Compound; Case; Functional; Remark; Isotropic ⁹⁵Mo hyperfine coupling a [MHz]; Axial ⁹⁵Mo hyperfine coupling b (A∥ = a + 2b) [MHz]
Si-I; Mo interstitial defect, charge +1, spin 1/2, about C3v symmetry, nucleus: Mo with 10 Si at 2.43 to 2.80 Å, part of the defect and with the most spin; r²SCAN on HSE06 geometries; "transition-metal guests' couplings missed their lab check; sensitive to the k-mesh; rough, as it's sensitive to the k-mesh; the orbital term is left out, and may be large"; 21.6; -5.77
baddeleyite-type HfO2; Mo interstitial defect, charge +3, spin 1/2, about C1 symmetry, nucleus: Mo with 7 O at 2.03 to 2.29 Å and 1 Hf at 2.50 Å, part of the defect and with the most spin; DD-PBE0 on HSE06 geometries; "transition-metal guests' couplings missed their lab check; the orbital term is left out, and may be large"; 49.3; -25.5